According to rev-vdW-DF2, the band of the O-H stretch of OH bonded to Si (one mode per cell) at the reacting site before the step O-SiMe3* + Sn(NMe2)4 → O-Sn(NMe2)3* + SiMe3(NMe2) (earlier: SiMe3(NMe2) binds at O-H and loses NMe2 as HNMe2) on Q³ α-cristobalite SiO2(101) surface (4.9 SiOH nm⁻²) (cell covering 1.6 square nanometres) (remark: such values missed their lab check in r2SCAN+rVV10) has a harmonic wavenumber of 3653 cm⁻¹.